Computed values

At the DFT (r2SCAN) level, interfacial In at coincident Cu(001)/TiN(001) (most stable site, one solute atom per 0.83 nm², matched at 13:9 surface cells, rotated by 33.7°, TiN strained by 1.5% and 1.5%) (remark: an idealized interface, with no sites tried inside the TiN) shows a distance between the indium solute and its closest copper neighbor of 2.59 Å, a QTAIM charge of the In solute of 0.47 e and an atomic volume of the In solute (Voronoi) of 14.7 Å^3.